crystal & system & method & remark & result \\
\hline
amorphous indium gallium oxide with an atomic In:Ga ratio of 1:5 & Ga atom (bonded to 4 O at 1.87 to 1.99 Å), pristine, quenched model 3 & HSE06 on r2SCAN geometries & such values missed their lab check; a learned potential made the glass & nuclear quadrupole coupling constant C_Q of ⁷¹Ga 30.7 MHz \\
amorphous indium gallium zinc oxide with an atomic ratio of In:Ga:Zn = 1:4:1 & Ga atom (with a share of the trapped electrons; neighbours O at 1.90, 1.95 and 1.97 Å; nearest metal Ga at 2.46 Å; 1.67 Å from the defect) at an O vacancy (charge 0; the missing O was bonded to 3 Ga; nearest metals Ga at 1.4 Å, Ga at 1.7 Å, Ga at 2.0 Å, Ga at 3.3 Å and Ga at 3.7 Å) & LAK on r2SCAN geometries & such values missed their lab check; a learned potential made the glass; includes a lasting rearrangement of the glass & nuclear quadrupole coupling constant C_Q of ⁷¹Ga -28.2 MHz; EFG tensor asymmetry 0.83 \\
amorphous indium gallium oxide with an atomic In:Ga ratio of 1:2 & Ga atom (bonded to 5 O at 1.86 to 2.03 Å), pristine, quenched model 8 & r2SCAN meta-GGA & such values missed their lab check; a learned potential made the glass; the sign means little, as η is near 1 & nuclear quadrupole coupling constant C_Q of ⁷¹Ga 13.0 MHz; EFG tensor asymmetry 0.92 \\
amorphous Ga$_2$O$_3$ & Ga atom (bonded to 4 O; 3.64 Å from the defect) at an O vacancy holding one H (charge +1; as H on metal; the missing O was bonded to 3 Ga; nearest metals Ga at 1.9 Å, Ga at 2.2 Å, Ga at 2.2 Å, Ga at 3.2 Å and Ga at 3.4 Å) & HSE06 on r2SCAN geometries & such values missed their lab check; a learned potential made the glass & nuclear quadrupole coupling constant C_Q of ⁷¹Ga -18.1 MHz \\
amorphous Ga-Zn oxide (Ga:Zn = 5:1) & Ga atom (bonded to 4 O; to 5 O without the defect; 2.21 Å from the defect) at an O vacancy (charge 0; the missing O was bonded to 3 Ga; nearest metals Ga at 1.5 Å, Ga at 1.6 Å, Ga at 2.2 Å, Ga at 3.1 Å and Zn at 3.5 Å) & r2SCAN meta-GGA & such values missed their lab check; a learned potential made the glass & nuclear quadrupole coupling constant C_Q of ⁷¹Ga -24.8 MHz; EFG tensor asymmetry 0.52 \\
amorphous In-Ga oxide (In:Ga = 2:1) & Ga atom (bonded to 5 O; 3.57 Å from the defect) at an O vacancy (charge +2; the missing O was bonded to 3 In; nearest metals In at 2.3 Å, In at 2.6 Å, Ga at 2.9 Å, In at 3.3 Å and Ga at 3.4 Å) & LAK on r2SCAN geometries & such values missed their lab check; a learned potential made the glass & nuclear quadrupole coupling constant C_Q of ⁷¹Ga 14.9 MHz \\
amorphous In-Ga-Zn oxide (In:Ga:Zn = 1:1:2) & Ga atom (bonded to 4 O; 3.32 Å from the defect) at an O vacancy (charge +2; the missing O was bonded to 2 In and 2 Zn; nearest metals Zn at 1.8 Å, In at 2.3 Å, In at 2.3 Å, Zn at 2.8 Å and Ga at 3.3 Å) & r2SCAN meta-GGA & such values missed their lab check; a learned potential made the glass & nuclear quadrupole coupling constant C_Q of ⁷¹Ga -15.9 MHz; EFG tensor asymmetry 0.50 \\
amorphous indium gallium zinc oxide with an atomic ratio of In:Ga:Zn = 2:1:1 & Ga atom (bonded to 4 O; 3.10 Å from the defect) at an O vacancy with one H 2.9 Å away (charge -1; as H on metal; the missing O was bonded to 2 In, 1 Ga and 1 Zn; the metals nearest to the vacant site are Ga at 1.6 Å, In at 1.9 Å, Zn at 2.3 Å, In at 2.3 Å and Zn at 3.0 Å) & r2SCAN meta-GGA & such values missed their lab check; a learned potential made the glass; it may ionize in a larger cell; metals trap two of the electrons, and in HSE06 such forms are almost never as stable as charge +1 & nuclear quadrupole coupling constant C_Q of ⁷¹Ga 13.4 MHz; EFG tensor asymmetry 0.51 \\
amorphous Ga-Zn oxide (Ga:Zn = 1:2) & Ga atom (bonded to 4 O; to 5 O without the defect; 2.51 Å from the defect) at an O vacancy (charge +2; the missing O was bonded to 2 Ga and 2 Zn; nearest metals Zn at 2.1 Å, Ga at 2.5 Å, Ga at 2.6 Å, Ga at 2.6 Å and Zn at 2.7 Å) & HSE06 on r2SCAN geometries & such values missed their lab check; a learned potential made the glass & nuclear quadrupole coupling constant C_Q of ⁷¹Ga -14.2 MHz \\
amorphous indium gallium zinc oxide with an atomic ratio of In:Ga:Zn = 3:2:1 & Ga atom (with a share of the trapped electrons; neighbours O at 1.88, 1.89 and 1.98 Å; nearest metal Ga at 2.54 Å; 4.27 Å from the defect) at an O vacancy holding one H (charge -1; as H on metal; the missing O was bonded to 2 In and 2 Ga; nearest metals Ga at 1.7 Å, Ga at 1.9 Å, In at 2.9 Å, In at 3.4 Å and In at 3.4 Å) & HSE06 on r2SCAN geometries & such values missed their lab check; a learned potential made the glass; it may ionize in a larger cell; metals trap two of the electrons, and in HSE06 such forms are almost never as stable as charge +1; includes a lasting rearrangement of the glass; the sign means little, as η is near 1 & nuclear quadrupole coupling constant C_Q of ⁷¹Ga 24.2 MHz; EFG tensor asymmetry 0.92 \\
amorphous gallium zinc oxide with an atomic Ga:Zn ratio of 1:1 & Ga atom (bonded to 4 O at 1.80 to 1.84 Å), pristine, quenched model 8 & r2SCAN meta-GGA & such values missed their lab check; a learned potential made the glass & nuclear quadrupole coupling constant C_Q of ⁷¹Ga -7.7 MHz; EFG tensor asymmetry 0.84 \\
amorphous Ga-Zn oxide (Ga:Zn = 2:1) & Ga atom (bonded to 4 O; 3.55 Å from the defect) at an O vacancy holding two H (charge +2; as one H on metal and a hydroxyl; the missing O was bonded to 2 Ga and 1 Zn; nearest metals Ga at 1.7 Å, Zn at 2.0 Å, Ga at 2.5 Å, Zn at 2.9 Å and Ga at 3.1 Å) & HSE06 on r2SCAN geometries & such values missed their lab check; a learned potential made the glass; includes a lasting rearrangement of the glass & nuclear quadrupole coupling constant C_Q of ⁷¹Ga 10.2 MHz \\
amorphous InGaZnO$_4$ & Ga atom (bonded to 4 O; 2.41 Å from the defect) at an O vacancy holding one H (charge -1; as H on metal; the missing O was bonded to 1 In, 1 Ga and 1 Zn; nearest metals Ga at 1.7 Å, Zn at 1.7 Å, In at 2.4 Å, Ga at 2.6 Å and In at 2.9 Å) & LAK on r2SCAN geometries & such values missed their lab check; a learned potential made the glass; it may ionize in a larger cell; metals trap two of the electrons, and in HSE06 such forms are almost never as stable as charge +1 & nuclear quadrupole coupling constant C_Q of ⁷¹Ga 18.1 MHz \\
amorphous In-Ga-Zn oxide (In:Ga:Zn = 2:1:3) & Ga atom (bonded to 4 O; 3.03 Å from the defect) at an O vacancy (charge 0; the missing O was bonded to 2 In and 1 Zn; nearest metals Zn at 1.3 Å, In at 2.1 Å, In at 2.2 Å, Ga at 2.9 Å and Ga at 3.0 Å) & LAK on r2SCAN geometries & such values missed their lab check; a learned potential made the glass; the sign means little, as η is near 1 & nuclear quadrupole coupling constant C_Q of ⁷¹Ga 9.6 MHz \\
amorphous In-Ga oxide (In:Ga = 1:1) & Ga atom (bonded to 4 O; 3.67 Å from the defect) at interstitial H (charge -1; as a hydroxyl; nearest metals Ga at 2.6 Å, In at 2.7 Å, In at 2.9 Å, In at 2.9 Å and Ga at 2.9 Å) & HSE06 on r2SCAN geometries & such values missed their lab check; a learned potential made the glass; metals trap two of the electrons, and in HSE06 such forms are almost never as stable as charge +1 & nuclear quadrupole coupling constant C_Q of ⁷¹Ga 13.2 MHz \\
amorphous In-Ga-Zn oxide (In:Ga:Zn = 2:3:1) & Ga atom (bonded to 4 O; 3.56 Å from the defect) at interstitial H (charge +1; as a hydroxyl; nearest metals Ga at 2.6 Å, In at 2.7 Å, In at 2.7 Å, Zn at 3.2 Å and Ga at 3.2 Å) & LAK on r2SCAN geometries & such values missed their lab check; a learned potential made the glass; includes a lasting rearrangement of the glass & nuclear quadrupole coupling constant C_Q of ⁷¹Ga 23.5 MHz \\
amorphous indium gallium zinc oxide with an atomic ratio of In:Ga:Zn = 1:2:1 & Ga atom (bonded to 5 O; 3.50 Å from the defect) at an O vacancy with one H 3.9 Å away (charge -1; as H on metal; the missing O was bonded to 2 Ga and 1 Zn; the metals nearest to the vacant site are Ga at 1.3 Å, Ga at 2.1 Å, In at 2.1 Å, Ga at 3.3 Å and Ga at 3.4 Å) & r2SCAN meta-GGA & such values missed their lab check; a learned potential made the glass; metals trap two of the electrons, and in HSE06 such forms are almost never as stable as charge +1 & nuclear quadrupole coupling constant C_Q of ⁷¹Ga 12.4 MHz; EFG tensor asymmetry 0.65 \\
amorphous indium gallium zinc oxide with an atomic ratio of In:Ga:Zn = 3:1:1 & Ga atom (bonded to 4 O; 3.82 Å from the defect) (the higher in coupling of 2 such) at interstitial H (charge -1; as a hydroxyl; nearest metals Ga at 2.6 Å, Ga at 2.7 Å, In at 2.7 Å, In at 2.8 Å and In at 3.2 Å) & HSE06 on r2SCAN geometries & such values missed their lab check; a learned potential made the glass; metals trap two of the electrons, and in HSE06 such forms are almost never as stable as charge +1 & nuclear quadrupole coupling constant C_Q of ⁷¹Ga 7.9 MHz \\